Computed values

crystal	symmetry	method	density [g/cm^3]	cohesive energy per atom [eV atom⁻¹]
CsLi2Au3S3	Pmma	r²SCAN+rVV10	6.80	3.56